Computed values

crystal; symmetry; case; functional; remark; result
Mn7 Nb6; #166; -; PET-OMat-S (machine-learned potential); -; heat of formation -0.13 eV atom⁻¹
Ge1 Zr2; #189; -; HSE; doubtful: it includes the strain energy of another functional's geometry; heat of formation -0.82 eV atom⁻¹
Hf5 S8; #166; Br(S) defect (3-fold site), 1 in 16; r²SCAN; -; "cell parameter a 7.195 Å; lattice parameter c 17.74 Å; average bond length at the dopant site (3 nearest neighbors) 2.771 Å; volume change per atom 0.770 %"
ordered In₀.₇₅Al₀.₂₅As (11-20); #156; 8.4 Å film; GGA-PBEsol; -; ionization energy 5.22 eV